Computed values

We ran DFT (PBE) on Li8Al4Te in No. 166 and found that its V/N is 17.0 Å3/atom. We ran DFT (r2SCAN) on Ni3Tl2S2 in No. 166 and found that its V/N is 17.2 Å3/atom. We ran DFT (PBE) on La4Mn3I in No. 229 and found that its V/N is 27.4 Å3/atom. We ran DFT (r2SCAN) on BaNi3P3 in No. 223 and found that its V/N is 17.3 Å3/atom. We ran DFT (r2SCAN) on Pt2B in Pc (no spin) and found that its V/N is 13.3 Å3/atom. When Ac2MgS4 in No. 122 is calculated with DFT (r2SCAN), the V/N is 25.3 Å3/atom. We ran DFT (PBE) on CrHfTaO6 in P312 and found that its V/N is 11.5 Å3/atom. When Sr2CaBi2Cu2O8 in No. 139 is calculated with DFT (r2SCAN), the V/N is 14.4 Å3/atom.